Calculated properties

Si0.5Ge0.5 contacted by amorphous Ti0.50(Si,Ge)0.50 (sample 9) with As in place of Ge at site 3 of plane 5 (neighboring atoms: 3 Ge, 1 Si) by a tunnelling model on HSE06 (our DFT code, unrelaxed) => log₁₀(ρ_c in Ω·cm²) -9.54
Ga for Si in plane 3 (site 4, with 4 Si as neighbours) at a contact of amorphous Ti0.50Si0.50 on Si, sample 14 by a tunnelling model on r²SCAN (VASP, relaxed, force limit: 0.01) => log₁₀(ρ_c in Ω·cm²) -9.10
silicon contacted by amorphous Ni0.50Si0.50 (sample 4) with Al in place of Si at site 3 of plane 2 (4 neighboring Si atoms) by a tunnelling model on HSE06 + spin-orbit coupling => log₁₀(ρ_c in Ω·cm²) -9.29
In substituting for Si on the film side of the interface between Si and amorphous Ti0.50Si0.50 (sample 16, site 1, coordinated by 4 Ti and 2 Si) by a tunnelling model on r²SCAN (VASP, relaxed, spin orbit: False) => log₁₀(ρ_c in Ω·cm²) -9.06
Si0.5Ge0.5 contacted by amorphous Ti0.50(Si,Ge)0.50 (sample 7) with S in place of Ge at site 2 of plane 1 (neighboring atoms: 2 Ge, 2 Si) by a tunnelling model on r²SCAN (VASP, relaxed) => log₁₀(ρ_c in Ω·cm²) -9.36
Sb for Ge in plane 3 (site 4, with 4 Si as neighbours) at a contact of amorphous Ni0.50(Si,Ge)0.50 on Si0.5Ge0.5, sample 2 by a tunnelling model on HSE06 + spin-orbit coupling => log₁₀(ρ_c in Ω·cm²) -9.32
silicon contacted by amorphous Ti0.33Si0.67 (sample 1) with As in place of Si at site 1 of plane 2 (4 neighboring Si atoms) by a tunnelling model on r²SCAN (VASP, relaxed) => log₁₀(ρ_c in Ω·cm²) -9.31
Se substituting for Si on the film side of the interface between Si and amorphous Ti0.50Si0.50 (sample 7, site 8, coordinated by 8 Ti and 1 Si) by a tunnelling model on r²SCAN (VASP, relaxed) => log₁₀(ρ_c in Ω·cm²) -9.20
B-doped a-Ti0.33(Si,Ge)0.67/Si0.5Ge0.5 interface (sample 3, dopant on Si site 2 of the film, next to 2 Ti, 3 Ge and 1 Si) by a tunnelling model on r²SCAN (VASP, relaxed) => log₁₀(ρ_c in Ω·cm²) -9.03
Sb for Si in the film (site 2, with 5 Ti and 2 Si as neighbours) at a contact of amorphous Ti0.50Si0.50 on Si, sample 4 by a tunnelling model on r²SCAN (VASP, relaxed, spin orbit: False) => log₁₀(ρ_c in Ω·cm²) -9.38
amorphous Ti0.50Si0.50 contact on Si (wide sample 1) with S in place of the Si atom at site 2 in the film (adjacent to 3 Ti and 3 Si) by a tunnelling model on r²SCAN (VASP, unrelaxed) => log₁₀(ρ_c in Ω·cm²) -9.37
Ga for Si in plane 1 (site 2, with 1 Ti, 1 Ge and 3 Si as neighbours) at a contact of amorphous Ti0.50(Si,Ge)0.50 on Si0.5Ge0.5, wide sample 9 by a tunnelling model on HSE06 + spin-orbit coupling => log₁₀(ρ_c in Ω·cm²) -9.00